{"formula": "O-covered W(110) (0.50 ML, threefold sites, 2×1)", "case": "Cl atom (in ClMoO2; bonded to Mo) of reacted MoO2Cl2 (split into ClMoO2 (on W) and Cl (on W)), θ = 0.88 nm⁻²", "xc": "r²SCAN ΔSCF on r²SCAN+rVV10 geometries", "remark": "its lab check passed, but had no case like this; other products may be lower", "Cl 2p3/2 core-level binding energy (CLBE, Fermi-level reference, aligned to one measured peak) [eV]": 198.38}
{"formula": "bare (001) surface of monoclinic HfO2", "case": "Cl atom (bonded to O of the surface) of reacted Cl2 (split into Cl (on Hf) and Cl (on O)), θ = 0.95 nm⁻²", "xc": "r²SCAN ΔSCF on r²SCAN+rVV10 geometries", "remark": "its lab check passed, but had no case like this; the surface is metastable, as it has a lower form; other products may be lower; less sure, as electrons probably drifted into a level that the hole pulls down", "Cl 2p3/2 BE (vs. E_vac of the adsorbate-free surface, one-point calibration to experiment) [eV]": 206.50}
{"formula": "Ru(0001), with a quarter layer of O in hcp hollows (2×2)", "case": "Cl atom (bonded to Si, and to Ru of the surface) of intact adsorbed SiMeCl3, coverage 0.99 per nm²", "xc": "RPBE ΔSCF on r²SCAN+rVV10 geometries", "remark": "its lab check passed, but had no case like this; at best metastable, as a reacted form is lower", "Cl 2p3/2 core-level binding energy (CLBE, Fermi-level reference, aligned to one measured peak) [eV]": 199.99}
{"formula": "bare β-Si3N4(0001)", "case": "Cl atom (bonded to Si, and to Si of the surface; Cl-Si 2.18 Å, Cl-surface Si 2.19 Å; one of 2 alike) of intact adsorbed Si2Cl6, coverage 0.67 per nm²", "xc": "PBEsol ΔSCF on r²SCAN+rVV10 geometries", "remark": "its lab check passed, but had no case like this; the surface is metastable, as it has a lower form; partly dissociated, with a bond stretched by over 18%; at best metastable, as a reacted form is lower", "Cl 2p3/2 BE (vs. E_vac of the adsorbate-free surface, one-point calibration to experiment) [eV]": 205.93}
{"formula": "Cl–Si(100)(2×1) with one Si–Cl bond per dimer atom", "case": "surface Cl atom (bonded to Si of the adsorbate; 1.7 Å above the adsorbate-free surface's top heavy atom) beside reacted SiF2 (turned into ClF2Si (with Cl from the slab, on Si)), θ = 0.85 nm⁻²", "xc": "r²SCAN ΔSCF on r²SCAN+rVV10 geometries", "remark": "its lab check passed, but had no case like this; other products may be lower", "Cl 2p3/2 BE (vs. E_vac of the adsorbate-free surface, one-point calibration to experiment) [eV]": 205.33}
{"formula": "pristine TiN (100) facet", "case": "Cl atom (bonded to Mo) of intact adsorbed MoOCl4, θ = 0.86 nm⁻²", "xc": "RPBE ΔSCF on r²SCAN+rVV10 geometries", "remark": "its lab check passed, but had no case like this; partly dissociated, with a bond stretched by over 18%; may be in another magnetic state; a charge-transfer final state, so the main line may lie higher", "Cl 2p3/2 core-level binding energy (CLBE, Fermi-level reference, aligned to one measured peak) [eV]": 197.25}
{"formula": "hydroxylated α-Al2O3(0001) (15.3 bridging OH/nm²)", "case": "Cl atom (in Cl4Si2; bonded to Si) of the adsorbed product of the step O-H* + O-Si(SiCl3)Cl2* → (O)2Si(SiCl3)Cl* + HCl (earlier: Si2Cl6 binds at O-H and loses Cl as HCl; SiCl3 = trichlorosilyl), θ = 0.73 nm⁻²", "xc": "r²SCAN ΔSCF on r²SCAN+rVV10 geometries", "remark": "its lab check passed, but had no case like this; the product may have lower forms", "Cl 2p3/2 BE (vs. E_vac of the adsorbate-free surface, one-point calibration to experiment) [eV]": 203.57}